Computed values

| Formula | Case | Theory | Remark | Binding energy of O relative to a free O atom (positive if bound), Fermi level at the VBM of amorphous Si3N4 [eV] |
|---|---|---|---|---|
| an N vacancy with added O near the interface of SiO2 on Si3N4 (model 2) | 0.0 Å into the amorphous Si3N4 from interface 1 | HSE06 hybrid DFT | one site in one model; the defect moves or rebonds away from this site; includes a wider rearrangement of the stack; its rebonding leaves an atom further out short of a bond; an unsure charge correction; not checked against measurements | 6.33 |